DFT results

Compound  Symmetry  Theory  Remark  E_mix (ref. Cs₃OI and Cs₃OCl, both P63/mmc) [meV/atom]
Cs₆O₂ICl  P6̄m2, #187  SevenNet-l3i5 (machine-learned potential)  doubtful: the cell and its end members may not have kept one structure  3.756